Simulation summary

[r2SCAN+rVV10] cuprite Cu₂O: bulk modulus = 132 GPa [experiment: bulk modulus 111.96 GPa (Cu2O type, adiabatic, Hill average from single-crystal elastic constants, ultrasonic pulse)]
[r2SCAN meta-GGA] Mn4Al11 in P-1: density = 4.03 g/cm³, energy above competing phases = 8 meV/atom, cohesive energy = 3.72 eV/atom, states at Fermi level = 0.30 per eV per atom